DFT results

## gaseous CoCl(NH2)⁻, anion of: amidochlorocobalt
ωB97M-V//ωB97X-D3(BJ) results
ground-state spin multiplicity: 3

## diamond-cubic Ge, Sr_Ge
HSE results
distance from the Sr atom to its nearest neighbour, Ge (charge 0): 2.81 Å
displacement of the Sr atom from the lattice site (charge 0): 1.36 Å
distance from the Sr atom to its nearest neighbour, Ge (charge -1): 2.82 Å
displacement of the Sr atom from the lattice site (charge -1): 1.32 Å
distance from the Sr atom to its nearest neighbour, Ge (charge -2): 2.86 Å
displacement of the Sr atom from the lattice site (charge -2): 1.27 Å

## H at the Σ5 (210)/[001] symmetric tilt GB in body-centred cubic W, A = 0.90 nm² per solute
GGA-PBEsol results
remark: only its sign in r2SCAN was checked against measurements
Rice-Wang change in the work of separation per solute atom (negative if embrittling) (solute left where the cleavage finds it): -0.60 eV

## a-Si₃N₄ with 4.3 NH₂/nm² and 4.3 NH/nm², reaction N-H* + MoCp2H2 → N-MoH(C5H5)2* + H2 (MoCp2H2 = bis(cyclopentadienyl)dihydridomolybdenum), at a gas pressure of 10 Pa, in a 1.16 nm² simulation cell
transition-state theory on rev-vdW-DF2//r2SCAN+rVV10 results
remark: this method missed its lab check on sticking probabilities; its edge-sharing tetrahedra may be unusually reactive; one patch of a glass that a learned potential made; the slab has a lower form; with estimated vibrations
log10 of the net rate per site in s⁻¹, ignoring competing reactions (150 °C): -22.7
log10 of the net rate per site in s⁻¹, ignoring competing reactions (250 °C): -18.6
log10 of the net rate per site in s⁻¹, ignoring competing reactions (350 °C): -15.9
log10 of the net rate per site in s⁻¹, ignoring competing reactions (450 °C): -13.9

## gas-phase reaction TaCl5(NMe3) → TaCl5 + NMe3
a collision-limit estimate on ωB97M(2)//PBE0-D3(BJ) results
remark: not checked against measurements
log10 of an upper bound on the high-pressure rate constant in s⁻¹ (200 °C): 6.4
log10 of an upper bound on the high-pressure rate constant in s⁻¹ (300 °C): 8.4
log10 of an upper bound on the high-pressure rate constant in s⁻¹ (400 °C): 9.9

## HfO2 (space group P42/nmc), interstitial Ti
HSE results
distance from the Ti atom to its nearest neighbour, O (charge +4): 1.89 Å
distance from the Ti atom to its nearest neighbour, O (charge +3): 1.91 Å
distance from the Ti atom to its nearest neighbour, O (charge +2): 2.10 Å
distance from the Ti atom to its nearest neighbour, O (charge +1): 2.15 Å
distance from the Ti atom to its nearest neighbour, O (charge 0): 2.16 Å

## otherwise clean silicon (001)-(2×1) surface, reaction PH2* → PH* + H* (decomposition of an adsorbed fragment; the group's H moves to a surface Si atom that is two bonds from its site, and its P atom bonds to a surface Si atom that is two bonds from its site) at the two atoms of one dimer (Si-PH2 and Ge-H), cell cross-section 2.36 nm² parallel to the surface
RPBE//r2SCAN+rVV10 results
remark: r2SCAN+rVV10 missed its lab check on barriers; a bare dimer is flat rather than buckled in some state; a spin crossing wasn't calculated; its electronic state is in doubt
activation barrier: 1.27 eV
reverse barrier: 1.26 eV

## aqueous Si-F hydrolysis on post-halogen-etch Si (Si(SiH₃)₃-F cluster) with H₃O⁺ as the acid, with 3 extra water molecules treated explicitly, 1 mol L⁻¹ etchant, direct pathway involving no adduct
ωB97M-V/SMD//B3LYP-D4 results
remark: this method missed its lab check; a structure keeps a stray imaginary mode; rough, as its top isn't a saddle; probably too high, as the hydronium must stay beside the bond
gas-phase electronic part of the Gibbs energy barrier at 25 °C: 84.7 kJ/mol
continuum solvation part of the Gibbs energy barrier at 25 °C: -51.2 kJ/mol
zero-point part of the Gibbs energy barrier at 25 °C: 3.7 kJ/mol
thermal enthalpy part of the Gibbs energy barrier at 25 °C: -2.1 kJ/mol
entropic (-TΔS) part of the Gibbs energy barrier at 25 °C: 56.1 kJ/mol

## Si-I, Tiᵢ, charge +2, spin 1, about C3v symmetry, nucleus: Si with 4 Si at 2.36 to 2.47 Å and 1 Ti at 2.74 Å, 2.74 Å from the atom with the most spin, mean of 3 alike
DD-PBE0 on HSE06 geometries results
net spin on the atom (in its Voronoi cell): 0.054 electrons

## freestanding corundum-type Al₂O₃ (α phase, R3̄c) nanosheet with (101̄0) faces and a thickness of 12 cation layers, Miller indices referred to a 4.8 × 4.8 × 13.0 Å cell, 2 NH₃ adsorbed per 62 Å² surface cell on each side
LDA on r2SCAN+rVV10 geometries results
remark: not checked against measurements; sensitive to the arrangement of H
magnitude of the difference between its faces' vacuum levels: 0.00 eV

## reaction Cu(P(CH3)3)(acac)* + H* → Cu(P(CH3)3)* + Hacac* on Al-terminated θ-CuAl2(001), Hacac: acetylacetone (enol), acac: acetylacetonate
RPBE//rev-vdW-DF2 results
remark: a bond is so stretched that an adsorbate may be little more than its pieces; the barrier may be far too high, as the path may not begin at the reactant's lowest pose; probably too high; only an estimate, as no saddle converged
activation barrier from the separately adsorbed reactants: 1.46 eV

## amorphous In-Ga-Zn-O (In:Ga:Zn = 4:2:3), O atom (neighbours In at 2.08 Å (which has 5 O), In at 2.09 Å (5 O), In at 2.11 Å (4 O); 2.45 Å from the defect) at interstitial H (charge -1; as H on metal; nearest metals In at 1.8 Å, In at 2.2 Å, Zn at 2.4 Å, In at 2.5 Å and In at 3.1 Å)
r²SCAN results
remark: such values missed their lab check; a learned potential made the glass; usually not the lowest form at this charge
quadrupole coupling C_Q of ¹⁷O: 5.67 MHz
field-gradient asymmetry η: 0.23

## LuAuSi (space group P-6m2), r2SCAN structure
HSE06 + Boltzmann transport with a constant relaxation time results
remark: the same calculation in r2SCAN missed its lab check on Hall coefficients for a constant mean free path; the mean Hall coefficient's sign depends on the scattering that is assumed
ordinary weak-field Hall coefficient at 295 K (negative if electron-like) (field along a): 41.9 ×10⁻¹⁰ m³/C
ordinary weak-field Hall coefficient at 295 K (negative if electron-like) (field along c): 112 ×10⁻¹⁰ m³/C
ordinary weak-field Hall coefficient at 295 K (negative if electron-like) (averaged over directions): 65.3 ×10⁻¹⁰ m³/C

## a-HfO₂-coated a-InGaZnO₄, O atom (bonded to 1 In at 2.14 Å and 3 Hf at 2.21 to 2.40 Å; 1.5 Å into the amorphous HfO2 from the interface) in a stack
r2SCAN ΔSCF on HSE06 geometries results
remark: atoms' shifts narrowly missed their lab check; one small model of the interface; the band offset between the layers probably has the wrong sign
core-level O 1s binding-energy shift (relative to the mean line inside the amorphous InGaZnO4): -0.04 eV

## InP (F-43m) with a substitutional carbon concentration of 1.2×10²¹ cm⁻³ (6.25% of the indium sublattice), periodic array of neutral dopants, at the undoped r2SCAN+rVV10 lattice, a competing form, site symmetry -43m
r²SCAN results
remark: not checked against measurements
energy relative to the preferred form with site symmetry 3m: 0.17 eV
mean nearest-neighbor distance of C: 2.029 Å
displacement of C from the lattice site: 0.00 Å

## bare Ir(111), C atom (bonded to H and 2 C, and to Ir of the surface; C-C 1.50 to 1.52 Å, C-surface Ir 2.10 Å; one of 2 alike) of intact adsorbed RuCp2, coverage 0.98 per nm²
r2SCAN on r2SCAN+rVV10 geometries results
remark: partly dissociated, with a bond stretched by over 18%; at best metastable, as a reacted form is lower
Bader charge of C (ground state): -0.05 e
Bader charge of C (with the core hole, counting its charge): -1.02 e
adsorbate's gain of Bader electrons with the core hole (which overstates the charge transfer): 0.94
range of the initial-state C 1s shifts over the like atoms (highest less lowest): 0.06 eV

## Lu-doped zinc-blende Al₀.₆₇Sc₀.₃₃N (4.17% of cations replaced), fully relaxed, single Al₃₀Sc₁₆Lu₂N₄₈ SQS
r2SCAN+rVV10 results
volume per cation site: 23.72 Å³

## bare CoSi2(111), ending in a Si-Co-Si trilayer, surface Co atom (bonded to H and 7 Si; 0.5 Å below the adsorbate-free surface's top heavy atom) beside reacted SiH3(NMe2) (split into C2H8NSi (on Co and Si) and H (on Co and Si)), coverage 0.91 per nm²
r2SCAN on r2SCAN+rVV10 geometries results
remark: other products may be lower
Bader charge of Co (ground state): -0.91 e
Bader charge of Co (with the core hole, counting its charge): -0.65 e

## oxygen-vacancy–nitrogen complex near the interface of an amorphous SiO₂ film on amorphous InGaZnO₄, within non-crystalline InGaZnO₄, 0.8 Å from interface no. 1
HSE results
remark: one site in one model; the glass itself may hold the carrier; the passivant doesn't stay bonded at the defect; includes a wider rearrangement of the stack; an unsure charge correction; its depth differs with its charge; this method missed its lab check
transition level above valence band of amorphous InGaZnO4 (+4/+3): 1.95 eV

## the gas-phase dissociative electron attachment e⁻ + W(PF3) → W⁻ + PF3
B2GP-PLYP-D3(BJ)//ωB97X-D3(BJ) results
remark: not checked against measurements; includes a large, rough spin-orbit shift; a ground state's spin is unsure
thermochemical threshold energy at 0 K: 0.15 eV

## gaseous Zr(OMe)3(SMe), name: (methanethiolato)trimethoxozirconium
binary-encounter-Bethe (BEB) theory on Hartree-Fock orbitals with an ωB97M-V threshold results
remark: not checked against measurements; Hartree-Fock's electronic state may differ from DFT's
total electron-impact ionization cross section at 10 eV: 0.419 Å²
total electron-impact ionization cross section at 12 eV: 1.21 Å²
total electron-impact ionization cross section at 15 eV: 3.46 Å²
total electron-impact ionization cross section at 20 eV: 8.05 Å²
total electron-impact ionization cross section at 30 eV: 15.3 Å²
total electron-impact ionization cross section at 50 eV: 21.5 Å²

## wurtzite GaN with Sc on 37.5% of the cation sites, stress-free, one quasi-random Ga30Sc18N48 cell
r2SCAN+rVV10 results
lattice constant a: 3.315 Å
lattice constant c: 5.191 Å

## the reaction Co(CH3N(CH2)CH2CH2N(CH3)CH3)Cl2* → CoCl2* + CH3N(CH2)CH2CH2N(CH3)CH3* on Al/Co-terminated CoAl(110)
optB88-vdW//rev-vdW-DF2 results
remark: the same calculation in rev-vdW-DF2 missed its lab check; the barrier may be too low, as DFT didn't follow the whole path
activation barrier from the adsorbed reactant: 0.78 eV

## O-vacancy defect in amorphous InGaZnO₄, mean over sites, EF = E_CBM, vs. ½O₂
HSE results
remark: a learned potential made the glass; not checked against measurements
formation energy (charge +2): 3.26 eV

## cyclo[CH(SiCl₃)CHCHCHCH]* ⟶ cyclo[CH(SiCl₂)CHCHCHCH]* + Cl* on TaSi₂(101̄2) with Si termination
rev-vdW-DF2 results
remark: not checked against measurements
reaction energy (each species adsorbed separately): -1.01 eV

## N_O in amorphous In-Ga-Zn-O (In:Ga:Zn = 1:3:2), relative to half a molecule each of N₂ and O₂, electron chemical potential at the CBM, O site with original nearest neighbours Ga at 1.84, 1.85 Å and Zn at 1.99 Å
DD-PBE0 results
remark: a learned potential made the glass; not checked against measurements, and a related check on crystals missed; a single hole may be bound too weakly; one site in one model
formation energy (charge 0): 4.54 eV

## H₂O(a) → OH(a) + H(a) on the Rh(111) surface with a preadsorbed oxygen density of 11.9 atoms/nm², 1.01 nm² of surface per periodic cell
r2SCAN+rVV10//rev-vdW-DF2 results
remark: not checked against measurements; the slab's lower magnetic state isn't used
reaction energy (each species adsorbed separately): 1.31 eV

## gas-phase reaction Si(SiH3)(OMe)3 → Si(OMe)3 + SiH3
a collision-limit estimate on r2SCAN-D4//PBE0-D3(BJ) results
remark: not checked against measurements
log10 of an upper bound on the high-pressure rate constant in s⁻¹ (200 °C): -15.7
log10 of an upper bound on the high-pressure rate constant in s⁻¹ (300 °C): -9.8
log10 of an upper bound on the high-pressure rate constant in s⁻¹ (400 °C): -5.7

## MoF₆ on clean Co(0001), molecularly adsorbed at 1.19 per nm²
r2SCAN+rVV10 results
remark: at best metastable, as a reacted form is lower in r2SCAN+rVV10
shortest bond from adsorbate F to surface Co: 2.01 Å
largest change in Mo-F bond length on adsorption: 0.163 Å

## the first transition state in the aqueous oxidation of the Si-Si bond of Si(SiH3)3-SiH3 (a cluster model of silicon) by H2O2, 3 further explicit waters, etchant at 1 mol/L, multistep oxidation; at this point: Si-O forms and 2 H transfers
B3LYP-D4/C-PCM results
Si-Si distance (bond to the leaving group): 2.353 Å
magnitude of the imaginary frequency: 352 cm-1

## wz-ZnO with Hf and compensating vacancies on 4.17% and 4.17% of the cation lattice sites, respectively, 0 GPa, Zn₄₄Hf₂O₄₈ quasirandom supercell, single configuration, one polar domain
r2SCAN+rVV10 results
remark: this method missed its lab check
piezoelectric constant d33: 17.5 pm/V
piezoelectric constant d31: -8.1 pm/V
piezoelectric constant d15: -14.5 pm/V
piezoelectric constant d33,f of a clamped film (along c): 7.49 pm/V

## capacitor at V = 0 (film: wurtzite GaN (0001), both electrodes: NbN (111) with Nb termination), thickness 8 cation planes, NaCl-type NbN strained to the film, monodomain
RPBE on r2SCAN+rVV10 geometries results
remark: the same calculation in r2SCAN+rVV10 missed its lab check; an interface reacted; a band edge is near the Fermi level in r2SCAN+rVV10, so carriers may spill into the film; includes any change in the interface's bonding
change in the electron barrier on polarization switching (pointing away from the electrode minus toward it): 0.50 eV